Calculations on Rh3Y(0001) surface [P6_3/mmc] with r2SCAN yield a work function φ of 2.90 eV. With r2SCAN, we obtain for TiNiSi-type OsNbSi(210) surface a work function φ of 4.65 eV. With r2SCAN, we obtain for ThSc2CsTe2(10-11) surface [P-3m1] a work function φ of 1.88 eV. With r²SCAN+D4, we obtain for the (001) surface of LaSiC6 [Pmmn] a work function φ of 3.47 eV. With r²SCAN+rVV10, we obtain for AcO(01-13) surface [P-3m1] a work function φ of 2.69 eV. Calculations on Cu7S4(100) surface [P-43m] with r2SCAN yield a work function φ of 5.37 eV. Calculations on GaMnNi2(211) surface [Fm-3m] with r2SCAN yield a work function φ of 4.27 eV. Calculations on the (0001) surface of KTiO2 [R-3m] with r2SCAN yield a work function φ of 2.66 eV.